DFT results

r2SCAN+rVV10 gives one Ne atom in amorphous SiO2 (at one cell's bottleneck, in a ring of 9 Si and 9 O atoms, centred 2.62 Å from the nearest atom of the undisturbed glass, closest contact Ne to O 2.69 Å, at the transition state) (remark: a learned potential made the glass) a highest harmonic frequency of the guest (host atoms fixed) of 160 cm⁻¹ and a 2nd highest harmonic frequency of the guest (host atoms fixed) of 50 cm⁻¹.